Simulation summary

Formula, Space group, System, Method, Remark, Defect formation energy [eV]
orthorhombic titanium dioxide, No. 62, "neutral lithium at an interstitial site (Liᵢ), 24-atom host supercell, O-rich regime", r²SCAN, doubtful: it includes the strain energy of another functional's geometry, -1.23
triclinic Zn₄Si₃GeN₈, No. 1, "neutral zinc vacancy defect (Vac_Zn) (site 1 of 4), 32 atoms per supercell, pure elements as reference", GGA-PBEsol, -, 5.06